Crystal; Space group; Theory; Result
monoclinic ordered Sc3Ga1.5Al0.5; P21/m, no. 11; DFT (r2SCAN); "shortest Sc–Ga bond length 2.76 angstrom; shortest Sc–Al bond length 2.82 angstrom; closest Sc–Sc contact distance 2.97 angstrom"
Sr3ZnSn3; C2/m; DFT (r2SCAN); "shortest Zn–Sn bond length 2.78 angstrom; closest Sn–Sn contact distance 2.95 angstrom; shortest Sr–Sn bond length 3.39 angstrom"
Ba6As3IBr2; C2/m; r2SCAN+rVV10; "shortest Ba–As bond length 3.21 angstrom; shortest Ba–Br bond length 3.54 angstrom; shortest Ba–I bond length 3.60 angstrom"
tetragonal SnIn2Y5; I4/mcm, no. 140; DFT (r2SCAN); "closest In–In contact distance 3.02 angstrom; shortest Y–In bond length 3.17 angstrom; shortest Y–Sn bond length 3.35 angstrom"
Nb6V2W; P-1; DFT (r2SCAN); "shortest Nb–V bond length 2.72 angstrom; shortest Nb–W bond length 2.77 angstrom; closest Nb–Nb contact distance 2.78 angstrom"
Hf3Co; Cmcm; DFT (r2SCAN); shortest Hf–Co bond length 2.57 angstrom
monoclinic Ba3Te2F2; C2/m, no. 12; r2SCAN+rVV10; "shortest Ba–F bond length 2.60 angstrom; shortest Ba–Te bond length 3.37 angstrom"
BaAg3Sn2; C2/m; DFT (r2SCAN); "shortest Ag–Sn bond length 2.73 angstrom; shortest Ba–Ag bond length 3.61 angstrom"
orthorhombic AlAgLa2Se5; Cmc21, no. 36; r2SCAN+rVV10; "shortest Al–Se bond length 2.38 angstrom; shortest Ag–Se bond length 2.63 angstrom; shortest La–Se bond length 2.94 angstrom"
monoclinic InPbClF2; P21/m, no. 11; r2SCAN+rVV10; "shortest Pb–F bond length 2.46 angstrom; shortest In–F bond length 2.48 angstrom; shortest Pb–Cl bond length 2.95 angstrom"
tetragonal Mo10Si5P; I422, no. 97; DFT (r2SCAN); "closest Mo–Mo contact distance 2.44 angstrom; shortest Si–P bond length 2.44 angstrom; shortest Mo–Si bond length 2.52 angstrom"
orthorhombic GaCu5La12; Immm, no. 71; DFT (r2SCAN); "closest Cu–Cu contact distance 2.52 angstrom; shortest La–Cu bond length 2.93 angstrom; shortest La–Ga bond length 3.28 angstrom"
monoclinic C7H12AgNO3S; C2, no. 5; r2SCAN+rVV10; "shortest N–H bond length 1.02 angstrom; shortest C–H bond length 1.09 angstrom; shortest C–O bond length 1.24 angstrom; shortest C–S bond length 1.80 angstrom; shortest Ag–O bond length 2.24 angstrom"
trigonal Ti4Rh2S9; P-3c1, no. 165; DFT (r2SCAN); "shortest Rh–S bond length 2.39 angstrom; shortest Ti–S bond length 2.41 angstrom"
tetragonal SnPt7Sb2; I4/mmm, no. 139; DFT (r2SCAN); "shortest Pt–Sb bond length 2.68 angstrom; shortest Pt–Sn bond length 2.81 angstrom"
triclinic C12H12BiI3N2; P-1, no. 2; r2SCAN+rVV10; "shortest H–C bond length 1.08 angstrom; shortest N–C bond length 1.34 angstrom; closest C–C contact distance 1.38 angstrom; shortest N–Bi bond length 2.54 angstrom; shortest H–I bond length 2.91 angstrom; shortest Bi–I bond length 2.92 angstrom"
triclinic C8H24La2O20P4; P-1, no. 2; r2SCAN+rVV10; "shortest H–O bond length 0.96 angstrom; shortest H–C bond length 1.08 angstrom; closest C–C contact distance 1.39 angstrom; shortest P–O bond length 1.52 angstrom; shortest La–O bond length 2.45 angstrom"
Mn2GeTe4; Pnma; r2SCAN+rVV10; "shortest Ge–Te bond length 2.59 angstrom; shortest Mn–Te bond length 2.80 angstrom"
rhombohedral Al2Cr2V3; R-3m, no. 166; DFT (r2SCAN); "shortest V–Cr bond length 2.45 angstrom; shortest Cr–Al bond length 2.58 angstrom"
Ti2ZnAl3; Cmmm; DFT (r2SCAN); "closest Al–Al contact distance 2.73 angstrom; shortest Ti–Zn bond length 2.74 angstrom; shortest Ti–Al bond length 2.75 angstrom"
trigonal SnMnCdCl6; P-31c, no. 163; r2SCAN+U+rVV10; "shortest Mn–Cl bond length 2.54 angstrom; shortest Cd–Cl bond length 2.62 angstrom; shortest Sn–Cl bond length 2.84 angstrom"
β-V3S; -; DFT (r2SCAN); shortest V–S bond length 2.35 angstrom
orthorhombic VIrPdS4; Imma, no. 74; DFT (r2SCAN); "shortest Pd–S bond length 2.32 angstrom; shortest Ir–S bond length 2.38 angstrom; shortest V–S bond length 2.41 angstrom"
orthorhombic ScAgGeS3; Cmcm, no. 63; DFT (r2SCAN); "shortest Ag–S bond length 2.41 angstrom; shortest Ge–S bond length 2.44 angstrom; shortest Sc–S bond length 2.56 angstrom"
CaCuAg2Al2; Cmmm; DFT (r2SCAN); "shortest Cu–Al bond length 2.50 angstrom; shortest Ag–Al bond length 2.70 angstrom; shortest Ca–Al bond length 3.19 angstrom"
monoclinic Nb4La6Sr5O24; C2/c, no. 15; DFT (r2SCAN); "shortest Nb–O bond length 1.95 angstrom; shortest La–O bond length 2.28 angstrom; shortest Sr–O bond length 2.49 angstrom"
monoclinic C12H16Cl2CuN4O4; P21/c, no. 14; r2SCAN+rVV10; "shortest H–O bond length 0.97 angstrom; shortest N–H bond length 1.02 angstrom; shortest H–C bond length 1.08 angstrom; shortest C–O bond length 1.26 angstrom; shortest N–C bond length 1.32 angstrom; shortest N–Cu bond length 1.94 angstrom"
Li4MnCr3(PO4)4; Pm; r2SCAN+U; "shortest P–O bond length 1.53 angstrom; shortest Cr–O bond length 2.02 angstrom; shortest Li–O bond length 2.10 angstrom; shortest Mn–O bond length 2.11 angstrom"
triclinic Co5Fe5Mo2Y; P-1, no. 2; DFT (r2SCAN); "shortest Fe–Co bond length 2.36 angstrom; closest Fe–Fe contact distance 2.36 angstrom; closest Mo–Mo contact distance 2.37 angstrom; shortest Y–Co bond length 3.01 angstrom"
orthorhombic PuCa2Te3; Immm, no. 71; r2SCAN+rVV10; "shortest Ca–Te bond length 3.16 angstrom; shortest Pu–Te bond length 3.18 angstrom"
monoclinic BiPb2LiTe4; P2/m, no. 10; r2SCAN+rVV10; "shortest Li–Te bond length 3.02 angstrom; shortest Bi–Te bond length 3.12 angstrom; shortest Pb–Te bond length 3.18 angstrom"
orthorhombic CuCoTi; Cmcm, no. 63; DFT (r2SCAN); "shortest Ti–Co bond length 2.51 angstrom; closest Cu–Cu contact distance 2.52 angstrom"